First-principles data

Compound & Symmetry & Functional & Result \\
\hline
tetragonal K2CaRhSi & P4/nmm, No. 129 & r²SCAN & formation energy -0.48 eV/atom \\
CaNi2P4 & I4/mmm & r²SCAN & highest vibration at Γ, without the longitudinal shift 518 cm⁻¹; lowest optical vibration 82 cm⁻¹; frequency of Ca in step with its own copies 135 cm⁻¹ \\